DFT results

Task: estimate the r²SCAN result for a neutral Zr-on-Fe antisite in Zr2Fe3Rh in P63/mmc (36-atom cell) (remark: doubtful).
Answer: electronic density of states near the Fermi level (within about 0.4 eV) 0.790 states/eV per atom, spin polarisation of the electronic states near the Fermi level 0.84 %, net spin magnetisation per cell 1.776 μB and largest on-site spin moment 2.652 μB